r2SCAN+rVV10 gives the (10-11) face of Fe4Ni (R-3m) (slab thickness = 8.4 Å) a work function of 4.37 eV.
LDA gives the (11-20) face of Ta2NbWC2 (P3m1) (slab thickness = 9.3 Å) a work function of 4.00 eV.
HISS predicts that a (100)-oriented film of Ti2C (about 10 Å thick, with chromium in place of the outermost titanium) has a work function of 3.96 eV.
r2SCAN+SOC gives the (10-10) face of Mg4Pt2PdAu (R-3m) (slab thickness = 6.5 Å) a work function of 3.97 eV.
r2SCAN gives the (100) face of Zr3Se2 (I4/mmm) (slab thickness = 3.7 Å) a work function of 3.37 eV.
PBEsol predicts that a (111)-oriented film of Ti3Te (about 7 Å thick, with zirconium in place of the outermost titanium) has a work function of 4.01 eV.
r2SCAN gives the (101) surface of V5Mo4Rh (P4/mmm) (11.9 Å film) a work function of 3.64 eV.
v2-sregTM gives a (10-10)-oriented film of Ca6AuSb2 (thickness t ≈ 14 Å (ordered-cell indices), La substitution at the outermost Ca sites) a work function of 2.82 eV.
PBEsol predicts that a (100)-oriented film of Zr4PtCu (about 10 Å thick, with hafnium in place of the outermost zirconium) has a work function of 3.54 eV.
r2SCAN predicts that a (010)-oriented film of Au2Ag6Sb (approximately 13 Å thick, indexed in the unit cell of the ordered structure) has a work function of 4.12 eV.
r2SCAN gives a (101) film of Mg2Y3Sc (about 14 Å thick ({301} on the underlying tetragonal axes), with Ca for the outermost Mg) a work function of 3.10 eV.
r2SCAN predicts that the (11-20) face of PdGaO2 (R-3m) (slab thickness = 8.8 Å) has a work function of 4.67 eV.